First-principles data

## francium cesium hydride (Fr<sub>2</sub>CsH<sub>3</sub>) in I4/mmm
PET-MAD-S 1.6 (machine-learned potential) results
mean atomic volume: 33 Å3/atom

## lanthanum zirconium nitride (LaZr<sub>2</sub>N<sub>3</sub>) in I4/mmm
PBEsol results
remark: without LO-TO splitting
ω<sub>max</sub>(Γ): 527 cm⁻¹

## L10 NiFe in P4/mmm
PBEsol+DMFT results
maximum long-time d-shell magnetic moment in the paramagnetic phase: 2.226 μ_B
maximum equal-time d-shell moment: 2.579 μ_B

## Al4S4BrClI2 in P1
HSE06+D3(BJ) results
calculated E<sub>g</sub>^dir: 2.803 eV
Voigt–Reuss–Hill shear modulus: 10.08 GPa
Hill-averaged Young's modulus: 25.12 GPa
Poisson's ratio (Hill): 0.245

## BaGeF<sub>4</sub> in Amm2
PET-MAD-S 1.6 (machine-learned potential) results
bulk modulus: 46 GPa

## Cd<sub>5</sub>MgS<sub>2</sub>Te<sub>4</sub> in P3m1
optB88-vdW results
remark: doubtful: the cell isn't fully relaxed
calculated E<sub>gap</sub>: 0.1 eV

## Mg-Ir-Ag-In compound MgIrAgIn in F-43m
HSE06 results
mean atomic volume: 17 Å3/atom

## In<sub>2</sub>La<sub>4</sub>CaSrN<sub>2</sub> in I4/mmm, under uniaxial strain of +2.4% in the [110] direction
PBEsol results
mean atomic volume: 26 Å3/atom

## Y6P3Te2S in C2/m
HSE06 results
mean atomic volume: 24 Å3/atom

## Ga<sub>3</sub>AlPBi<sub>2</sub>As in Pmm2
PET-MAD-S 1.6 (machine-learned potential) results
bulk modulus: 54 GPa

## ZrHf<sub>3</sub>C<sub>2</sub>N<sub>2</sub> in P4mm
WC results
E<sub>f</sub>: -1.5 eV atom⁻¹

## Ti-Mo-Ag-Al compound Ti<sub>3</sub>Mo<sub>3</sub>AgAl in R3
PET-MAD-S 1.6 (machine-learned potential) results
lowest q = 0 optical phonon frequency ν<sub>opt</sub> (minus sign if imaginary): 116.1 cm⁻¹

## Sc-Ru-Ni-Zn compound ScRuNiZn in Pmmm
HSE06 results
density of electronic states g(E) within roughly 0.2 eV on either side of the Fermi level: 0.310 states/eV per atom
mean Fermi speed: 6.399 10⁵ m/s

## sodium rhodium sulfide (NaRhS<sub>2</sub>) in R-3m
PET-OMat-S (machine-learned potential) results
mean atomic volume: 22 Å3/atom

## scandium indium aluminum nitride (ScIn<sub>2</sub>AlN<sub>4</sub>) in R3m, (0001) biaxial strain, ε = +1%
GW (G0W0@PBEsol) results
calculated E<sub>gap</sub>: 2.4 eV

## dysprosium iridium silicide (DyIrSi<sub>3</sub>) in I4mm, uniaxially strained by +2% along [100], zero transverse strain
HSE06 results
calculated E<sub>gap</sub>: 0.0 eV